First-principles data

r²SCAN+rVV10 predicts that the Hg1 Pt3(111) surface (Pm-3m, No. 221) (4.6 Å film) has an electron work function of 5.22 eV.
PET-OMat-S (machine-learned potential) gives As1 Co1 Cu1 Ga1 (Pmn2_1, No. 31) an arithmetic mean of the Voigt and Reuss shear moduli of 43.40 GPa and a Hill-averaged Young's modulus of 115.5 GPa.
rVV10 predicts that arsenic replacing tellurium (site 3 of 5) in ordered MoSe0.75Te1.25 (Cm, No. 8) (20% As) has a calculated E_gap (HOMO-LUMO) of 0.000 eV.
DFT-PBE gives neutral interstitial hydrogen in ordered In0.5Ga0.5P0.5Sb0.5 (P222_1, No. 17) (32-atom cell) a calculated E_gap (HOMO-LUMO) of 0.000 eV.
SevenNet-0+D3(BJ) (machine-learned potential) gives phosphorus replacing sulfur (site 5 of 6) in ordered Sb2S1.5Se1.5 (Pm, No. 6) (1 in 12) a substitutional energy of 1.04 eV.
DFT-PBEsol gives the (110) surface of zircon-type LuVO4 (I41/amd) (9.9 Å film) a VBM depth below vacuum of 7.71 eV.
MACE-MPA-0 (machine-learned potential) predicts that Al5 Ir1 Ni2 Pt2 (Cm, No. 8) has an arithmetic mean of the Voigt and Reuss shear moduli of 64.94 GPa, a Hill-averaged Young's modulus of 170.6 GPa, a highest zone-center phonon frequency of the computed cell of 361.4 cm⁻¹, a Poisson's ratio (Hill) of 0.314, a vL (polycrystal) of 5.058 km/s and an aggregate shear-wave velocity VS of 2.636 km/s.
PW91 predicts that the B27 FeB(001) surface (9.9 Å film) (remark: doubtful: it includes the strain energy of another functional's geometry) has a surface formation energy of 2.79 J/m2.